DFT results

Compound	Case	Functional	Remark	Minimum Cl(molecule)–H(surface) distance [Å]	Minimum Hf(molecule)–O(inhibitor) distance [Å]	z(Hf, precursor) − z(top heavy atom, undisturbed layer) [Å]	Bader charge of the adsorbate [e]
amorphous Al₂O₃ surface with an OH density of 7.2 nm⁻²	HfCl4 adsorbed on a full inhibitor layer of acetic acid (bound by AcOH + OH* → C2H3O2* + H2O; 5.4 per nm²), less one molecule per cell,, 1.11 nm² periodic slab model	r2SCAN+rVV10	one patch of a glass that a learned potential made; the reference layer relaxed to a lower form; the slab has a lower form	2.18	2.12	-0.4	-0.11